DFT (PBE) run on ordered SrHf0.5Zr0.5O3 in I4/m (remark: doubtful: the cell and its end members may not have kept one structure) finished: formation energy referenced to the I4/mcm phases of SrZrO3 and SrHfO3 = 0.116 meV atom⁻¹